Simulation summary

## amorphous 1:3:6 indium-gallium-zinc oxide, Zn atom (bonded to 4 O; 3.94 Å from the defect) at an O vacancy holding one H (charge +1; as H on metal; the missing O was bonded to 1 In, 2 Ga and 1 Zn; nearest metals Ga at 1.8 Å, Zn at 1.9 Å, In at 2.6 Å, Ga at 2.9 Å and Ga at 3.3 Å)
LAK on r²SCAN geometries results
remark: such values missed their lab check; a learned potential made the glass; includes a lasting rearrangement of the glass
quadrupole coupling C_Q of ⁶⁷Zn: -28.1 MHz

## B2 RuGa
DFT (r2SCAN) results
remark: not checked against measurements
product ρλ of resistivity and mean free path (constant mean free path): 5.83 ×10⁻¹⁶ Ω m²

## decomposition of surface-bound CHC to surface CH and a C adatom on Si-terminated tetragonal MoSi<sub>2</sub>(112)
harmonic transition-state theory on RPBE//rev-vdW-DF2 results
remark: a much lower path may exist
log10 of the forward rate constant in s⁻¹ (200 °C): -9.1
log10 of the forward rate constant in s⁻¹ (300 °C): -5.2
log10 of the forward rate constant in s⁻¹ (400 °C): -2.4

## wurtzite-type AlN with scandium on 33.3% of the cation sites, filling adjoining basal planes sequentially, supercell of Al<sub>32</sub>Sc<sub>16</sub>N<sub>48</sub>, σ<sub>ij</sub> = 0 for all components
DFT (r2SCAN) results
longitudinal sound speed along c at open circuit: 9.40 km/s

## SiBr<sub>2</sub>I<sub>2</sub>_ads → SiBrI<sub>2</sub>_ads + Br_ads on silicon-terminated TaSi<sub>2</sub>(10-12)
harmonic transition-state theory on RPBE//rev-vdW-DF2 results
remark: the path may rise further; only an estimate, as no saddle converged; further bonds break past the saddle; the reactant is unbound in this method, so this means little
log10 of the forward rate constant in s⁻¹ (200 °C): 10.0
log10 of the forward rate constant in s⁻¹ (300 °C): 10.5
log10 of the forward rate constant in s⁻¹ (400 °C): 10.8

## gaseous SiF2(OtBu), name: (tert-butoxo)difluorosilicon
ωB97M-V//ωB97X-D3(BJ) results
change in the cation's energy on relaxing from the neutral's geometry: -1.54 eV
change in the anion's energy on relaxing from the neutral's geometry: -0.93 eV

## clean (010) face of orthorhombic NiSi (Pnma, shortest axis b), surface Si atom (bonded to 4 Ni and Si, and to F of the adsorbate; 0.1 Å above the adsorbate-free surface's top heavy atom; one of 2 alike) beside reacted XeF2 (split into Xe (on Ni) and 2 × F (on Si)), adsorbate coverage of 0.89 per nm²
r²SCAN on r²SCAN+rVV10 geometries results
remark: the thin slab distorts; the surface is metastable, as it has a lower form; other products may be lower
Bader charge of Si (ground state): 1.05 e
Bader charge of Si (with the core hole, counting its charge): 0.40 e

## manganese–rhenium neutral-atom pair in isolation, lowest-energy state found, ratio of the interatomic potential to the unscreened nuclear repulsion
scalar-relativistic r²SCAN results
remark: not checked against measurements
screening function (0.7 Å apart): 0.0178
screening function (0.8 Å apart): 0.0113
screening function (0.9 Å apart): 0.00724

## the gas-phase dissociation MoCl3(PMe3) → MoCl3 + PMe3
ωB97M-V//ωB97X-D3(BJ) results
remark: not checked against measurements; a ground state's spin is unsure
bond dissociation energy at 0 K: 1.44 eV

## the reaction NO* → N* + O* on Ir(111)
optB88-vdW//rev-vdW-DF2 results
remark: not checked against measurements
reaction energy (each species adsorbed separately): -1.04 eV

## P42/nmc tetragonal ZrO<sub>2</sub> containing 6.25% cerium on the metal sites, polar-phase (111) in-plane lattice, ε<sub>∥</sub> = -3%, this phase in its lowest-energy epitaxial orientation, single quasirandom Zr<sub>30</sub>Ce<sub>2</sub>O<sub>64</sub> supercell
r²SCAN+rVV10 results
remark: not checked against measurements; the tetragonal cell is distorted, and is tetragonal only on average
mean optical permittivity: 5.05

## conversion of surface-bound cyclo[CCCH<sub>2</sub>CH<sub>2</sub>CCHCH<sub>2</sub>CH] to cyclo[CCCH<sub>2</sub>CH<sub>2</sub>CCCH<sub>2</sub>CH] by O adatoms, with OH* as co-product, on Ru(0001)
rev-vdW-DF2 results
remark: not checked against measurements
reaction energy (each species adsorbed separately): 0.35 eV

## low-density amorphous InGaZnO<sub>4</sub> (5.53 g/cm³), Zn atom (bonded to 5 O; 3.89 Å from the defect) at an O vacancy (charge 0; the missing O was bonded to 2 In, 1 Ga and 1 Zn; nearest metals Zn at 1.5 Å, Ga at 1.6 Å, In at 2.3 Å, In at 2.6 Å and Zn at 3.8 Å)
DFT (r2SCAN) results
remark: such values missed their lab check; a learned potential made the glass
quadrupole coupling C_Q of ⁶⁷Zn: -19.3 MHz
field-gradient asymmetry η: 0.02

## gaseous Te(OH)(OEt), name: ethoxo(hydroxo)tellurium
B2GP-PLYP-D3(BJ)//ωB97X-D3(BJ) results
remark: not checked against measurements
vertical ionization energy: 8.27 eV
adiabatic ionization energy: 7.94 eV
adiabatic electron affinity: 1.09 eV
anion vertical detachment energy: 2.60 eV

## O-deficient, Ca-doped monoclinic ZrO<sub>2</sub> (P21/c), 3.12% of cation sites holding Ca and 1.56% of O sites empty for charge neutrality, polar-phase (001) in-plane lattice, ε<sub>∥</sub> = -3%, this phase in its lowest-energy epitaxial orientation, single quasirandom Zr<sub>31</sub>CaO<sub>63</sub> supercell
r²SCAN+rVV10 results
mean Bader charge of Ca: 1.56 e
mean Bader charge of Zr: 2.67 e
mean Bader charge of O: -1.34 e

## H-terminated Si(100)-(2×1), one H per surface dimer atom, reaction Si-H* + Hf(NEtMe)4 → Si-NEtMe* + HfH(NEtMe)3 (Hf(NEtMe)4 = tetrakis(ethylmethylamido)hafnium), lateral cell area 1.18 nm², under 10 Pa of gas
transition-state theory on ωB97M-V//r²SCAN+rVV10 results
remark: r2SCAN+rVV10 missed its lab check on sticking probabilities; a higher saddle may lie on the way; an unconfirmed saddle; crowded by its periodic images; from a constrained structure, not a true saddle; with estimated vibrations
log10 of the rate constant of the reaction from the adsorbed state in s⁻¹ (250 °C): 0.6

## formation of [GaF(H<sub>2</sub>O)<sub>5</sub>]²⁺ from [Ga(H<sub>2</sub>O)<sub>6</sub>]³⁺ and F⁻ in aqueous solution with release of H<sub>2</sub>O
ωB97M-V/C-PCM//B3LYP-D4 with no outer waters results
remark: the same calculation in ωB97M-V/SMD missed its lab check
log10 of the binding constant at 25 °C: 29.5

## an adlayer of atomic Cl on Al-terminated Al3Ti(110), 1.4 nm² cell
optB88-vdW//rev-vdW-DF2 results
remark: not checked against measurements; the surface itself rearranges; at best metastable in rev-vdW-DF2; may be far too high, as forms that rebuild the surface were set aside
mean formation energy per adsorbate (8.6 per nm², against Cl2(g)): -2.31 eV

## hydroxylated monoclinic HfO<sub>2</sub>(-111) surface (2.3 terminal OH/nm², 2.3 bridging OH/nm²), C atom (bonded to 3 H and C; one of 4 alike) of intact adsorbed Si(OEt)4, adsorbate coverage of 0.76 per nm²
PBEsol ΔSCF on r²SCAN+rVV10 geometries results
remark: its lab check passed, but had no case like this
core-level C 1s binding energy (from the vacuum level of the adsorbate-free surface, calibrated to one measured line): 289.69 eV

## (101)-oriented α-cristobalite SiO<sub>2</sub> with a single-silanol surface concentration of 4.9 × 10¹⁴ cm⁻², Br atom (in Br2HHfO; bonded to Hf; one of 2 alike) of the adsorbed product of the step O-HfBr3* + H2O → O-HfBr2(OH)* + HBr (earlier: HfBr4 binds at O-H and loses Br as HBr), adsorbate coverage of 0.61 per nm²
PBEsol ΔSCF on r²SCAN+rVV10 geometries results
remark: its lab check passed, but had no case like this; the product may have lower forms
core-level Br 3d5/2 binding energy (from the vacuum level of the adsorbate-free surface, calibrated to one measured line): 74.52 eV

## aqueous ligand substitution ([Cu(C<sub>3</sub>H<sub>4</sub>N<sub>2</sub>)(OH)] + C<sub>3</sub>H<sub>3</sub>N<sub>2</sub>⁻ = [Cu(C<sub>3</sub>H<sub>3</sub>N<sub>2</sub>)<sub>2</sub>]⁻ + H<sub>2</sub>O), ligand, in any protonation state: imidazole
PBE0-D3(BJ)/SMD//B3LYP-D4 with 12 explicit outer waters results
remark: the same calculation in ωB97M-V/SMD missed its lab check; the method's mean absolute error on like measurements is 2.2 log units
log10 of the binding constant at 25 °C: 4.2

## substitutional Mg on one Si site 4.6 Å below the Si-terminated NiSi<sub>2</sub>(111) surface
RPBE on rescaled rev-vdW-DF2 geometries results
remark: the same calculation in rev-vdW-DF2 missed its lab check on pure metals
substitution energy (Mg taken from solid Mg, Si returned to solid Si): -0.25 eV

## elementary step Rh(CH<sub>2</sub>CHCH<sub>2</sub>)<sub>3</sub>* → Rh(CH<sub>2</sub>CHCH<sub>2</sub>)<sub>2</sub>(CH<sub>2</sub>CHCH)* + H* on NH-covered Rh(111) with 5.7 preadsorbed NH per nm², 1.57 nm² surface supercell
RPBE//rev-vdW-DF2 results
remark: the barrier may be too low, as DFT didn't follow the whole path; any barrier to entering the layer is left out; DFT didn't follow the whole path
energy of the transition state relative to the gas-phase reactant: 2.38 eV

## gas-phase dissociative electron attachment e⁻ + BMe(OH) → BMe + OH⁻
ωB97M-V//ωB97X-D3(BJ) results
remark: not checked against measurements
thermochemical threshold energy at 0 K: 3.37 eV

## amorphous 5:1:3 indium-gallium-zinc oxide, O atom (bonded to 1 Ga and 2 Zn at 1.84 to 1.98 Å), sample 4, generated by quenching, no defect introduced
DFT (r2SCAN) results
remark: such values missed their lab check; a learned potential made the glass
quadrupole coupling C_Q of ¹⁷O: 4.53 MHz
field-gradient asymmetry η: 0.85

## c-BP, Si<sub>P</sub>
r²SCAN with HSE06 band edges results
remark: may be too deep; only probably shallow; this method missed its lab check
transition level above valence band (0/-1): 0.21 eV
transition level below conduction band (0/-1): 1.76 eV

## gas-phase dissociative ionization e⁻ + Sn(CH2tBu)Cl3 → SnCl3⁺ + CH2tBu + 2 e⁻
ωB97M-V//ωB97X-D3(BJ) results
remark: not checked against measurements
thermochemical threshold energy at 0 K: 11.58 eV

## unsupported 4-cation-layer slab model of the rutile (P42/mnm) SnO<sub>2</sub> (110) surface, double-sided adsorption, 2 HCl per side per (2×1) cell of 43 Å²
r²SCAN+rVV10 results
remark: not checked against measurements; sensitive to the arrangement of H; the k-mesh can miss a band edge
electron affinity (from the bulk band edge, mean of both faces): 6.40 eV

## cubic SiGe (F-43m), PKA on the Ge sublattice, PKA bonded to 4 Si, 144-atom supercell, 0 K, recoil along [0.75 0.4 1], 54° from the direction to a bonded neighbor, impact parameter 1.3 Å relative to the Ge atom 3.7 Å ahead
r²SCAN molecular dynamics results
remark: not checked against measurements; may depend on the cell's size, as an interstitial ended nearer an image of its vacancy; from the kinematics of one head-on collision with a free atom
minimum Xe ion energy to give the threshold recoil (for any lasting damage): 25.8 eV
minimum electron energy to give the threshold recoil (for any lasting damage): 520 keV

## gas-phase reaction ScCp2(NHtBu) → ScCp2 + NHtBu
a collision-limit estimate on r²SCAN-D4//PBE0-D3(BJ) results
remark: not checked against measurements
log10 of an upper bound on the high-pressure rate constant in s⁻¹ (200 °C): -16.1
log10 of an upper bound on the high-pressure rate constant in s⁻¹ (300 °C): -9.7
log10 of an upper bound on the high-pressure rate constant in s⁻¹ (400 °C): -5.2

## SiO<sub>2</sub>-covered Si(001) (model #2), Si atom (bonded to 1 H at 1.53 Å, 1 O at 1.75 Å and 3 Si at 2.34 to 2.53 Å; bonded to the added H; 2.3 Å into the Si from the interface) at a regular Si-Si bond with added H (charge -1; 1.6 Å into the Si from the interface) in a stack
PBEsol ΔSCF on HSE06 geometries results
remark: atoms' shifts narrowly missed their lab check; one small model of the interface; the frozen core made Si's shifts 12% too large in test molecules
core-level Si 2p binding-energy shift (relative to the same atom without the defect): -0.88 eV
initial-state part of the Si 2p shift (relative to the same atom without the defect): -0.92 eV
final-state (screening) part of the Si 2p shift (relative to the same atom without the defect): 0.04 eV

## Sc/Ta co-substituted Pca2₁ Hf<sub>0.5</sub>Zr<sub>0.5</sub>O<sub>2</sub> (Sc on 6.25% of cation sites, Ta on 6.25% of cation sites), no applied stress, one quasirandom Hf<sub>14</sub>Zr<sub>14</sub>Sc<sub>2</sub>Ta<sub>2</sub>O<sub>64</sub> supercell, single-domain homogeneous reversal by way of the T phase (P4_2/nmc)
DFT (PBEsol) results
remark: not checked against measurements
switching barrier: 60.8 meV per formula unit
energy of the reversed state relative to the start, with the dopants left in place: -1.1 meV per formula unit
spontaneous polarization (half the charge switched along c): 54.7 μC/cm²